Computed values

formula, case, method, remark, result
gas-phase reaction between SiH(CH3)3 and OH yielding Si(CH3)3 and H2O by abstraction, -, ωB97X-D3(BJ), -, molar activation entropy from infinitely separated reactants along the doublet reaction path at 1 bar and 298 K -100.2 J/(mol K); ZPE correction to the doublet barrier height measured from the isolated reactants 2.3 kJ/mol
gas-phase dissociative ionization e⁻ + SeCl(OiPr) → SeCl⁺ + OiPr + 2 e⁻, -, B2GP-PLYP-D3(BJ)//ωB97X-D3(BJ), not checked against measurements, reaction threshold energy from thermochemistry at 0 K 11.71 eV
bare (111) face of Pt, "one impact of a neutral 14.3 eV Xe atom, at peak projectile force in an impact at 45° to the surface normal on a slab at 0 K, incoming line at perpendicular distances of 1.61 and 0.84 Å from two uppermost Pt atoms", PBEsol on r2SCAN geometries, "not checked against measurements; one trajectory, not a mean", E_pot relative to the resting slab plus the isolated projectile 3.39 eV
fragmentation of surface-bound Mo(CO)6 into surface-bound Mo(CO)5 and CO on the silicon-terminated (10-11) face of MoSi2 in its hexagonal form, -, RPBE//rev-vdW-DF2, "the reactant is unbound in this method, so this means little", "intrinsic activation energy of the surface step, from the adsorbed reactant 1.39 eV"